Simulation summary

orthorhombic CsRbMgPb (Ama2, No. 40) | DFT-HSE06 | calculated direct band gap: 0.36 eV | calculated band gap with SOC: 0.11 eV | calculated Eg^dir (with SOC): 0.35 eV
rhombohedral Cu₄Zn₃Ga₂ (R3̄m, No. 166) | DFT-r2SCAN | number of electrons in occupied 4p states per Ga atom: 2.6 | centre of gravity of the occupied Ga 4p states with respect to the Fermi energy: -3.77 eV